r2SCAN meta-GGA gives Be2MgTe3 (Cmc21) a misfit strain for the best simple match to 4H-SiC(0001) of 15.2 %.